crystal, case, method, remark, "log10 θ_mol,eq (fractional, non-reactive) at 250 °C"
"methylated amorphous SiO2 (a model of SiOCH), with 2.8 Si-CH3 and 1.4 OH per nm², carrying the product of O-H* + Ru(cymene)(chd) → O-Ru(cymene)(chd·H)*", "H2 adsorbed, surface cell area 1.45 nm², p = 10 Pa", transition-state theory on HSE06-D3(BJ)//r2SCAN+rVV10, not checked against measurements; one patch of a glass that a learned potential made; the slab may have a lower form, -7.7
clean ruthenium (0001) surface, "tricarbonyl(1,3-cyclohexadiene)ruthenium adsorbed on a full inhibitor layer of (dimethylamino)trimethylsilane (bound by SiMe3(NMe2) → SiC5H14N* + ½ H2; 1.9 per nm²), surface cell area 1.57 nm², p = 10 Pa", transition-state theory on optB88-vdW//r2SCAN+rVV10, not checked against measurements; it binds more strongly between the inhibitors; with estimated vibrations, -9.2